DFT results

According to DFT (r2SCAN), monoclinic Y3NS3 [P21/c] has an E_above_hull of 42 meV atom⁻¹, an E_coh of 5.97 eV atom⁻¹ and a ρ of 4.02 g/cm³.
According to DFT (r2SCAN), monoclinic Pt8Ga2Sn [C2/m] has an enthalpy of formation of -0.39 eV atom⁻¹.
According to DFT (r2SCAN), orthorhombic MgIr3 [Cmmm] has a free-carrier plasma energy without interband screening of 7.13 eV, a lowest unscreened intraband plasma energy over electric-field directions of 6.27 eV, a lowest plasmon frequency of 14.44 eV, a negative of the ratio of the real to the imaginary part of the permittivity at 633 nm of 0.82, an opaque-surface solar absorptance α_sol of 25 % and a daylight transmission at 10 nm thickness of 17 %.
At the DFT (r2SCAN) level, Cu5Ge2 [R-3m] shows a daylight transmission at 10 nm thickness of 72 %, a hyperbolic bandwidth of 0.00 eV and an average interband contribution to Im(ε) in the 800–2500 nm range of 22.
According to DFT (r2SCAN), tetragonal Ti2FeIr2CuIn2 [P-4m2] has a volume of 15.4 Å³/atom.
At the DFT (r2SCAN) level, rhombohedral NaLi2CuF6 [R3] shows a saturation magnetisation μ_0M_s of 0.22 T.
At the DFT (r2SCAN) level, double perovskite Ca2MgIrO6 shows an average Bader volume of Ca of 11.4 Å3, an average Bader volume of Mg of 4.5 Å3, an average Bader volume of Ir of 10.3 Å3 and an average Bader volume of O of 12.9 Å3.
According to DFT (r2SCAN), GdYCF2 [P3m1] has a mean net atomic charge of Gd from Bader analysis of 1.90 e, a mean net atomic charge of Y from Bader analysis of 2.04 e, a mean net atomic charge of C from Bader analysis of -2.24 e and a mean net atomic charge of F from Bader analysis of -0.85 e.
According to DFT (r2SCAN), orthorhombic CuSbSe [Pmn21] has a DOS(EF) (with SOC) of 0.36 per eV per atom.
According to DFT (r2SCAN), rhombohedral BaPdSn2 [R-3m] has an interband part of Im ε(ω) at a photon energy of 3 eV of 11 and an interband part of Im ε(ω) at a photon energy of 5 eV of 5.8.
According to DFT (r2SCAN), monoclinic Sr8ZnGa2 [C2/m] has a magnetic moment per atom of 0.03 μB per atom.
According to DFT (r2SCAN), tetragonal BaEuAg2S2F2 [P4mm] has an EFG tensor eigenvalue Vzz for Eu of 7.02 ×10²¹ V/m², a Eu quadrupolar asymmetry parameter ηQ of 0.00, a magnitude of CQ(Eu) of 153 MHz, a highest Eu NQR frequency of 46.0 MHz, an EFG tensor eigenvalue Vzz for F of -1.75 ×10²¹ V/m² and a F quadrupolar asymmetry parameter ηQ of 0.23.
At the r2SCAN+rVV10 level, monoclinic C2H8BiGeNS4 [P21] shows a mean net atomic charge of N from Bader analysis of -1.12 e, a mean net atomic charge of H from Bader analysis of 0.17 e, a mean net atomic charge of Bi from Bader analysis of 1.41 e, a mean net atomic charge of Ge from Bader analysis of 1.42 e, a mean net atomic charge of C from Bader analysis of 0.26 e and a mean net atomic charge of S from Bader analysis of -0.89 e.
According to DFT (r2SCAN), orthorhombic HfTa14Nb [Cmmm] has an average Bader volume of Hf of 15.2 Å3, an average Bader volume of Ta of 18.5 Å3 and an average Bader volume of Nb of 17.4 Å3.
According to DFT (r2SCAN), orthorhombic ZrIrAl [Pnma] has an interband part of Im ε(ω) at a photon energy of 0.5 eV of 40, an interband part of Im ε(ω) at a photon energy of 0.75 eV of 53, an interband part of Im ε(ω) at a photon energy of 1 eV of 45, an interband part of Im ε(ω) at a photon energy of 1.25 eV of 31, an interband part of Im ε(ω) at a photon energy of 1.5 eV of 25 and an interband part of Im ε(ω) at a photon energy of 2 eV of 18.
At the DFT (r2SCAN) level, hexagonal Sc4InSnC2 [P-6m2] shows a centroid of the occupied Sn 5s PDOS (EF = 0) of -7.03 eV, a Sn 5p electron count per atom (filled states) of 2.9, a centroid of the occupied Sn 5p PDOS (EF = 0) of -2.37 eV, a C 2p electron count per atom (filled states) of 3.5 and a centroid of the occupied C 2p PDOS (EF = 0) of -2.13 eV.